Calculated properties

r2SCAN+rVV10 with HSE06 band edges run on Pa3̄ SrN₂O₆ (110) covered by F4̄3m boron nitride (110) finished: valence band offset E_v(BN) − E_v(SrN₂O₆) = 2.70 eV, conduction band offset E_c(BN) − E_c(SrN₂O₆) = 2.71 eV
r2SCAN+rVV10 run on Ba3ReN4F [Pnma], no spin finished: atomic volume = 18.9 Å³ per atom
r2SCAN+rVV10 run on P4/mmm MnIr (110)/F4̄3m boron nitride (110) interface finished: shortest nearest-neighbor distance across the interface = 1.93 Å, interface dipole potential = -0.584 eV
r2SCAN+rVV10 run on Fm-3m InTe(100) on P42/mnm ZnF2(100) finished: shortest nearest-neighbor distance across the interface = 2.78 Å, interface dipole potential = -0.305 eV
DFT-r2SCAN run on Nb2 P1 S1 [No. 187] finished: atomic volume = 15.8 Å³ per atom
r2SCAN+rVV10 run on P6/mmm tantalum diboride (0001)/R3̄c indium fluoride (0001) interface finished: shortest nearest-neighbor distance across the interface = 1.91 Å, interface dipole potential = -0.738 eV
r2SCAN+rVV10 with HSE06 band edges run on P6₃/mmc manganese telluride (101̄0) covered by P6₃mc cadmium sulfide (101̄0) finished: valence band offset E_v(CdS) − E_v(MnTe) = -1.78 eV, conduction band offset E_c(CdS) − E_c(MnTe) = -0.658 eV
r2SCAN+rVV10 with HSE06 band edges run on P6₃/mcm Sc₅Si₃ (101̄0)/P4₂/mnm tin dioxide (100) Schottky contact (remark: this method failed a lab check: a barrier's change between two metals on one substrate) finished: Schottky barrier to the conduction band = -0.426 eV, Schottky barrier to the valence band = 3.28 eV
r2SCAN+rVV10 run on P6₃mc zinc oxide (112̄0)/R3̄c indium fluoride (011̄2) interface finished: ideal work of separation (W_sep) = 1.79 J/m^2, shortest nearest-neighbor distance across the interface = 2.04 Å, interface dipole potential = -0.835 eV
r2SCAN+rVV10 run on CrB-type molybdenum monoboride, partner: GaN(10-10) finished: W_adh with GaN(101̄0) (DFT, r²SCAN+rVV10) = 2.09 J/m^2, r2SCAN+rVV10 wetting ratio with GaN(101̄0) = 0.33, specific interfacial energy σ with the (101̄0) face of GaN calculated using r2SCAN+rVV10 = 3.15 J/m^2
r2SCAN+rVV10 with HSE06 band edges run on Pm3̄m potassium magnesium fluoride (100) covered by Fm3̄m strontium fluoride (110) finished: valence band offset E_v(SrF₂) − E_v(KMgF₃) = -0.414 eV, conduction band offset E_c(SrF₂) − E_c(KMgF₃) = -1.14 eV
DFT-r2SCAN run on Te1 Zr2(213̄0) slab [No. 189] finished: surface energy γ = 0.99 J/m^2
DFT-r2SCAN run on AlGaSb₂ (001)–Pt₂Ge interface finished: interface energy E_int = -0.602 J/m^2
r2SCAN+rVV10 run on Fm3̄m zirconium nitride (100)/P4₂/mnm molybdenum dioxide (001) interface finished: ideal work of separation (W_sep) = 2.89 J/m^2, shortest nearest-neighbor distance across the interface = 1.97 Å, work function difference (ZrN minus MoO₂) = -2.28 eV
r2SCAN+rVV10 with HSE06 band edges run on Fm-3m SrO(100) on P43212 ZnP2(001) finished: valence band offset E_v(SrO) − E_v(ZnP₂) = -1.70 eV, conduction band offset E_c(SrO) − E_c(ZnP₂) = 0.954 eV
DFT-r2SCAN run on thortveitite-type In2Ge2O7 [C2/m] finished: K_0 = 150 GPa